[r²SCAN] Sr2ZnGa (P4/mmm, tetragonal): real part of the dielectric function at 633 nm = -7.0, imaginary permittivity ε″ at 633 nm = 13